With rev-vdW-DF2 on r2SCAN+rVV10 geometries, we obtain for the reaction Nb-O + NH3 → Nb-NH2 + H-O of one molecule with one Nb-O bond in glassy Nb₂O₅ (scission of a representative 2.05 Å bond, with 7 O around the attacked niobium and 2 Nb subtending 110° at the leaving oxygen) (remark: barely checked against measurements; a learned potential made the glass; other bonds change too; probably about 0.2 eV too low, to judge by coupled cluster on molecules; the search is unsure in glasses with a metal; includes the molecule's move from another atom, where it may react more easily; the attacked bond doesn't fully break) a ΔE‡ relative to the molecule's lowest minimum beside the bond of 2.04 eV. Calculations on the reaction Si3H8* → SiH3SiH2* + SiH3* on Ni/Si-terminated NiSi(111) precovered with 1.9 Me-amd per nm² (1.54 nm² cell, Me-amd: N,N'-dimethylacetamidinate) with rev-vdW-DF2 (remark: this method missed its lab check on clean surfaces' barriers; the layer rearranges into a higher form than its reference, and a lower one may exist; the search may have missed a lower arrangement of the layer; the barrier may be far too high, as the top wasn't joined to the reactant; no saddle, as the path falls straight to the products) yield a maximum energy along the proposed path relative to the separately adsorbed products of 1.80 eV and a highest energy on the proposed pathway, relative to the vapor-phase reactant of 0.02 eV. With DD-PBE0 on HSE06 geometries, we obtain for Hg on Si's site in β-Si3N4 in P63/m (charge -1, spin 1/2, about Cs symmetry, nucleus: N with 2 Si at 1.68 to 1.69 Å and 1 Hg at 2.16 Å, with the most spin) an isotropic part of the nitrogen-14 hyperfine tensor of 30.1 MHz, a dipolar hyperfine coupling T of ¹⁴N (A∥ = A_iso + 2T) of 24.4 MHz, an e²Qq/h (¹⁴N) of 4.83 MHz and a spin density integrated over the atom's Voronoi cell of 0.474 electrons. With rev-vdW-DF2, we obtain for CHCHCCH on the (100) surface of rhodium (remark: this method missed its lab check) a formation energy ΔEf with respect to gaseous CH₄ and H₂ of 3.16 eV. With DFT-r2SCAN, we obtain for an O atom (bonded to 4 Zn; 2.92 Å from the defect) at an O vacancy holding two H (charge +2; as one H on metal and a hydroxyl; the missing O was bonded to 4 Zn; nearest metals Zn at 1.9 Å, Zn at 2.0 Å, Zn at 2.2 Å, Zn at 2.4 Å and Zn at 2.7 Å) in a-In-Zn-O (cation ratio In:Zn = 1:5) (remark: such values missed their lab check; a learned potential made the glass) a ¹⁷O quadrupolar coupling constant C_Q of 2.59 MHz and an asymmetry parameter of the nuclear quadrupole interaction of 0.76. Calculations on an H interstitial defect near the Si₃N₄–GaN(11̄00) interface (1.3 Å into the amorphous Si3N4 from interface 2, bonded to 1 N at charge +1, bonded to 1 Si at charge -1, Fermi level at the VBM of GaN, against H2 molecules) with HISS (remark: one site in one model; not checked against measurements) yield an E_f (q = -1) of 4.78 eV. Calculations on the aqueous cleavage of the Si-Ge bond of SiH2(OH)-GeH3 (a cluster model of SiGe) by F⁻ with NH4⁺ (3 further explicit waters, etchant at 1 mol/L, its parts already together, associative path) with LC-ωPBE-D3(BJ)/SMD//B3LYP-D4 (remark: this method missed its lab check) yield a free energy of the pre-reaction complex with respect to the isolated reactants at 25 °C of 19.1 kJ/mol, a first transition-state free energy referenced to the reactants at infinite separation (silicon–fluorine bond formation, 25 °C) of 41.5 kJ/mol, a Gibbs energy change from the separated reactants to the first intermediate (adduct) at 25 °C of 32.4 kJ/mol, a G(TS2) − G(separated reactants) for the Si–Ge bond-breaking step at 25 °C of 60.7 kJ/mol, a G(INT2) − G(separated reactants) at 25 °C (bond broken, new group on the center) of 48.4 kJ/mol and a G(TS3, H transfer) − G(isolated reactants) at 25 °C of 41.4 kJ/mol. With PBE0-D3(BJ)//ωB97X-D3(BJ) (ωB97X-V for some structures), we obtain for MoI₄ + Si₂H₆ → Mo(SiH₃)₂I₄ (gas phase, oxidative addition) (remark: the same calculation in ωB97M-V missed its lab check on activation energies; DFT didn't confirm the whole path; spin-contaminated) an enthalpy change at 298 K from the separated reactants to the singlet activated complex of step 1 of 2 of 15.7 kJ/mol.